Computed values

cubic HfY6S8 (Fm-3m)
functional: r²SCAN
R(450 nm): 11 %
R(550 nm): 40 %
R(633 nm): 62 %
R(650 nm): 67 %